Q: What does DFT (r2SCAN) give for a (11-20) film of W2Al (about 13 Å thick ({110} on the underlying cubic axes), with Cu for the outermost Al)?
A: The work function Φ is 4.8 eV.

Q: What does MGGAC give for the (11-20) surface of PtAgBi<sub>6</sub> (space group R-3) (t<sub>film</sub> = 7.0 Å)?
A: The electronic DOS in a window of about ±0.2 eV centered on the Fermi energy is 0.357 states/eV per atom.

Task: estimate the PET-OMat-S (machine-learned potential) result for Mo2WPt6Cu3 (space group Cmmm).
Answer: arithmetic mean of the Voigt and Reuss shear moduli 93.17 GPa, VRH-averaged elastic modulus E 243.2 GPa, maximum zone-centre phonon frequency ω<sub>max</sub> of the modelled cell 215.1 cm⁻¹, alloy formation enthalpy from the P4/mmm parent compounds WPt<sub>2</sub>Cu and MoPt<sub>2</sub>Cu -2.007 meV per atom, polycrystalline Poisson's ratio ν (Hill average) 0.305 and aggregate compressional wave velocity V<sub>P</sub> 4.498 km/s

Task: estimate the HISS result for the (1 0 0) surface of TiMn<sub>2</sub>Ga<sub>5</sub> (space group I4/mmm) (t<sub>film</sub> = 3.8 Å) (remark: doubtful).
Answer: work function Φ 4.3 eV

Q: What does TM give for Fe10CoPd (space group C2/m)?
A: The net magnetization is 2.4 μ_B/atom.

Task: estimate the r2SCAN+rVV10 result for substitutional S on the Br site (site 1 of 2) in KTlPb<sub>2</sub>Br<sub>6</sub> (space group R3) (on 1 of 18 sublattice sites).
Answer: calculated maximum bandgap in the neighbourhood of the Fermi energy 2.170 eV and calculated electronic gap between occupied and empty levels 0.422 eV

Task: estimate the MACE-MPA-0 (machine-learned potential) result for a neutral Ge vacancy (site 5 of 7) in Ge7Si5 (space group Pm) (24-atom cell, Ge-rich).
Answer: formation enthalpy 2.2 eV

Q: What does DFT (r2SCAN) give for substitutional Sn on the Sb site in InSb (indium monoantimonide) (space group P3m1) (on 1 of 18 sublattice sites) (remark: doubtful)?
A: The energy of substitution is 0.8 eV.

Q: What does DFT (r2SCAN) give for substitutional Te on the Br site in a sheet of YFBr<sub>2</sub> (on 1 of 18 sublattice sites)?
A: The CBM depth below vacuum is 5.4 eV.

Task: estimate the DFT (r2SCAN) result for the (001) surface of CaAg4P2 (space group P42/mnm) (8.2 Å film).
Answer: surface energy per unit area 0.8 J m⁻²

Task: estimate the MS0 result for substitutional Mn on the Te site in beta-tellurium(VI) oxide (doped with 6.25% manganese).
Answer: net spin magnetization integrated over the cell 1 μB and largest local magnetic moment (spin contribution) 2.137 μB

Q: What does hybrid DFT (HSE06) give for MnNi<sub>2</sub> (space group I4<sub>1</sub>/amd)?
A: The net magnetization is 1.7 μ_B/atom.

Task: estimate the DFT (r2SCAN) result for V3W3Mo (space group P-1).
Answer: electronic DOS in a window of about ±0.4 eV centered on the Fermi energy 0.739 states/eV per atom

Q: What does DFT (PBEsol) give for Ti<sub>5</sub>Zn<sub>4</sub>Al (space group P4/mmm)?
A: The mean atomic volume is 15 Å³ per atom.

Task: estimate the HSE12 result for the (100) surface of Sc2Se (space group Pnma) (10.8 Å film).
Answer: electronic DOS in a window of about ±0.2 eV centered on the Fermi energy 0.502 states/eV per atom

Task: estimate the MACE-MPA-0 (machine-learned potential) result for Sc<sub>3</sub>PtGa<sub>2</sub>Al<sub>3</sub> (space group P-62m).
Answer: lowest Γ-point phonon frequency excluding acoustic modes (imaginary reported as negative) 92.21 cm⁻¹